## triclinic FeSi₄P₄ (space group P1)
r²SCAN+rVV10 results
formation enthalpy: -0.28 eV per atom

## Ra7Mn6O19 (space group C2/m)
r2SCAN meta-GGA results
formation enthalpy: -2.56 eV per atom

## orthorhombic InS (space group Pnnm)
r²SCAN+rVV10 results
formation enthalpy: -0.71 eV per atom
experimental value: formation enthalpy = -138.1 kJ/mol (298.15 K)

## orthorhombic Zn₂SrO₃ (space group Immm)
r²SCAN+rVV10 results
formation enthalpy: -2.12 eV per atom

## orthorhombic ordered SiTe₀.₅S₀.₅ (space group Pmc2₁)
r²SCAN+D4 results
formation enthalpy: 0.11 eV per atom

## tetragonal Ni₂CaSi₃ (space group I4/mmm)
r2SCAN meta-GGA results
formation enthalpy: -0.51 eV per atom

## HgInAlS4 (space group I-4)
r²SCAN+rVV10 results
formation enthalpy: -0.79 eV per atom

## monoclinic In₄Se₃S₂ (space group C2/m)
r²SCAN+rVV10 results
formation enthalpy: -0.62 eV per atom

## triclinic NiMg₆ (space group P1̄)
r2SCAN meta-GGA results
formation enthalpy: -0.02 eV per atom

## orthorhombic Co₆Mn₅Si (space group Immm)
r2SCAN meta-GGA results
formation enthalpy: -0.24 eV per atom

## rhombohedral CuGeAsS (space group R3m)
r2SCAN meta-GGA results
formation enthalpy: -0.27 eV per atom

## triclinic Co₄MgP₁₂O₃₆ (space group P1)
r2SCAN meta-GGA results
formation enthalpy: -2.15 eV per atom

## hexagonal Ni₂ZrCaAs₂ (space group P6₃/mmc)
r²SCAN+rVV10 results
formation enthalpy: -0.97 eV per atom

## Zn3BeTe4 (space group P-43m)
r²SCAN+rVV10 results
formation enthalpy: -0.50 eV per atom

## monoclinic lithium trivanadate (LiV₃O₈) (space group P2₁/m)
r2SCAN meta-GGA results
formation enthalpy: -2.49 eV per atom

## rhombohedral ScZn₂SbO₆ (space group R3)
r2SCAN meta-GGA results
formation enthalpy: -2.18 eV per atom

## cubic Ta₃SiN₄ (space group Pm3̄m)
r2SCAN meta-GGA results
formation enthalpy: -0.53 eV per atom

## monoclinic InAsTe₃ (space group P2₁/m)
HSE06 hybrid DFT results
formation enthalpy: -0.17 eV per atom

## triclinic Ga₃Mg₃N₅ (space group P1̄)
r2SCAN meta-GGA results
formation enthalpy: -0.59 eV per atom

## triclinic Ga₂BaSiSe₆ (space group P1)
r2SCAN meta-GGA results
formation enthalpy: -1.05 eV per atom

## tetragonal Ni₃₂SiN₁₆ (space group I4/mmm), no spin
r2SCAN meta-GGA results
formation enthalpy: 0.13 eV per atom

## hexagonal Sn₃AgCe₅ (space group P6₃/mcm)
r²SCAN+rVV10 results
formation enthalpy: -0.65 eV per atom

## orthorhombic PbPt₂Ca₂ (space group Fdd2)
r2SCAN meta-GGA results
formation enthalpy: -0.84 eV per atom

## BaAlO(BO3) (space group P21/c)
r2SCAN meta-GGA results
formation enthalpy: -3.06 eV per atom

## orthorhombic Ga₃O₃N (space group Imm2)
r2SCAN meta-GGA results
formation enthalpy: -1.59 eV per atom

## triclinic RePd₈Se₁₅ (space group P1)
r²SCAN+rVV10 results
formation enthalpy: -0.17 eV per atom

## triclinic C₃H₃O₃N₇ (space group P1̄)
r²SCAN+rVV10 results
formation enthalpy: 0.03 eV per atom

## triclinic BeCd₈Mg₃Te₁₂ (space group P1)
HSEsol results
formation enthalpy: -0.64 eV per atom

## orthorhombic InSbSe₃ (space group Cmc2₁)
rev-vdW-DF2 results
formation enthalpy: -0.37 eV per atom

## orthorhombic ZnRhSc (space group Cmcm)
r2SCAN meta-GGA results
formation enthalpy: -0.75 eV per atom

## monoclinic Ga₇Li₂ (space group Cm)
r2SCAN meta-GGA results
formation enthalpy: -0.23 eV per atom

## rhombohedral GdRbO₂ (space group R3̄m)
r2SCAN meta-GGA results
formation enthalpy: -2.86 eV per atom